DFT results

r2SCAN (VASP) gives Si on Ge's site at the I3 (T2) stacking fault on (0001) in Ge (germanium) (P6_3/mmc, No. 194) (charge 0, relative to its site in the bulk) (remark: not checked against measurements) an E_seg (hexagonal stacking, 1.2 Å from the fault midplane) of 0.007 eV, a site energy ΔE in a cubic (ABC) stacking environment, 2.1 Å from the central plane of the planar defect of -0.010 eV, a site energy ΔE in a cubic (ABC) stacking environment, 4.5 Å from the central plane of the planar defect of -0.010 eV, an E_seg (hexagonal stacking, 5.3 Å from the fault midplane) of 0.005 eV and an E_seg (hexagonal stacking, 11.1 Å from the fault midplane) of 0.000 eV. PBEsol on rescaled r2SCAN geometries (VASP) predicts that Si on As's site at the antiphase boundary on (110) in GaAs (gallium monoarsenide) (F-43m, No. 216) (after sliding sideways from the ideal structure, charge -1, relative to its site in the bulk) (remark: not checked against measurements) has an E_site at d = 1.1 Å from the fault center (neighbors: 1 As, 3 Ga) of -0.374 eV and a relative energy of the site adjacent to 4 gallium atoms at a distance of 3.0 Å from the middle of the fault of 0.039 eV. PBEsol on rescaled r2SCAN geometries (VASP) predicts that Se on Al's site at the coherent twin boundary on (111) in Al (aluminium) (Fm-3m, No. 225) (relative to its site in the bulk) (remark: not checked against measurements; the reference site may not be converged; a lower structure may be missing) has an E_seg (hexagonal stacking, 0.0 Å from the fault midplane) of -0.075 eV and a site energy ΔE in a cubic (ABC) stacking environment, 2.3 Å from the central plane of the planar defect of -0.071 eV. PBEsol on rescaled r2SCAN geometries (VASP) predicts that Tl on Si's site at the I3 (T2) stacking fault on (0001) in Si (P63/mmc) (charge -1, relative to its site in the bulk) (remark: not checked against measurements) has an E_seg (hexagonal stacking, 1.2 Å from the fault midplane) of 0.012 eV and a site energy ΔE in a cubic (ABC) stacking environment, 2.0 Å from the central plane of the planar defect of 0.071 eV. PBEsol on rescaled r2SCAN geometries (VASP) predicts that interstitial Cu at the triple Shockley stacking fault (5,3) on (0001) in SiC (P63mc) (4H polytype, Zhdanov numbers counted towards the Si face, charge +1, relative to its lowest site in the bulk on the polar fault's lower-energy side) (remark: not checked against measurements; uncertain by about 0.01 eV from the potential step across the fault) has an E_site (2.2 Å from the fault midplane toward the anion face, neighbors: 4 C) of 0.105 eV and an E_site (4.7 Å from the fault midplane toward the anion face, neighbors: 4 C) of 0.042 eV. HSE06 on r2SCAN geometries (VASP) gives Zn on Ga's site at the coherent twin boundary on (111) in GaP (gallium monophosphide) (F-43m, No. 216) (a rotation twin, charge -1, relative to its site in the bulk on the polar fault's lower-energy side) (remark: not checked against measurements; uncertain by about 0.005 eV from the potential step across the fault) an E_site (hexagonal stacking, 1.2 Å from the fault midplane toward the anion face) of -0.003 eV, an E_seg (cubic stacking, 2.0 Å from the fault midplane toward the cation face) of 0.008 eV and an E_seg (cubic stacking, 5.1 Å from the fault midplane toward the cation face) of 0.001 eV.